Computed values

otherwise bare GaAs(110) surface under −3.0% biaxial strain, reaction CH3* + H* → CH4(g) (recombinative desorption) at two bonded surface atoms (Ga-CH3 and As-H), 1.27 nm² surface cell by RPBE//r2SCAN+rVV10 (remark: r2SCAN+rVV10 missed its lab check on barriers; a higher saddle may lie on the way) => E_a 1.43 eV, backward barrier from the adsorbed products 2.08 eV
amorphous SiO2 with 4.1 OH/nm², reaction O-H* + O-NbCl4* → (O)2NbCl3* + HCl (later ligand exchange; following O-H* + NbCl5 → O-NbCl4* + HCl; the grafted Nb is bonded to one O and one OH of the surface), 1.45 nm² surface cell by rev-vdW-DF2//r2SCAN+rVV10 (remark: r2SCAN+rVV10 missed its lab check on barriers; a higher saddle may lie on the way; one patch of a glass that a learned potential made) => E_a 0.55 eV, backward barrier from the adsorbed products 0.15 eV, E_a,overall incl. desorption (largest energy increase from any state to a later one) 0.74 eV
InP(110) clean surface, reaction Bi (adatom) + P (top layer) → Bi (top layer) + P (adatom) (an adatom's exchange into the top layer), 1.47 nm² surface cell by HSE06-D3(BJ)//r2SCAN+rVV10 (remark: not checked against measurements) => E_a 1.20 eV, backward barrier from an intermediate 0.48 eV
(2×1)-reconstructed Ge(100) surface with each dimer atom capped by a single I, etch step (*Ge)2(*GeI)GeI + I2(g) → (*Ge)(*GeI)GeI2 + *GeI (I2 breaking the Ge-Ge back bond), 1.28 nm² surface cell by r2SCAN+rVV10 (remark: this method missed its lab check on barriers; a barrierless path may exist; a higher saddle may lie on the way; a lower path may exist; the saddle may be that of another motion) => ΔE‡ relative to the adsorbed reactants 2.11 eV, TS energy relative to isolated reactants 1.77 eV, backward barrier 0.30 eV, overall energy barrier (largest rise from any state to a later one) 2.11 eV